Simulation summary

beta-Ga2O3 (C2/m), C on O's site next to Li on Ga's site, charge +1, spin 1/2, on the Ga site with 6 O at a mean 2.00 Å and the O site with 4 Ga at a mean 2.01 Å, about Cs symmetry, nucleus: C with 2 O at 1.39 Å, 1 Ga at 2.01 Å and 1 Li at 2.11 Å, part of the defect and with the most spin by hybrid DFT (HSE06) (remark: this charge is never the stable one) => isotropic ¹³C hyperfine coupling a 153 MHz, axial ¹³C hyperfine coupling b (A∥ = a + 2b) 69.0 MHz, net spin on the atom (in its Voronoi cell) 0.601 electrons, net s spin on the atom (in its PAW sphere) 0.033 electrons, net p spin on the atom (in its PAW sphere) 0.349 electrons
amorphous InGaZnO₄ with a low mass density of 4.75 g cm⁻³, Ga atom (neighbours O at 1.85, 1.87 and 1.90 Å; nearest metal Ga at 3.23 Å; 2.91 Å from the defect) with the most spin in its sphere at an O vacancy holding one H (charge 0; as H on metal; the missing O was bonded to 2 In, 1 Ga and 1 Zn; nearest metals In at 1.9 Å, In at 2.5 Å, Zn at 2.6 Å, Ga at 2.9 Å and Zn at 3.4 Å) by HSE06 on r2SCAN geometries (remark: a learned potential made the glass; it may ionize in a larger cell; this form is never the stable one in HSE06) => net s spin on the atom (in its PAW sphere) 0.139 electrons, net p spin on the atom (in its PAW sphere) 0.081 electrons, net d spin on the atom (in its PAW sphere) 0.009 electrons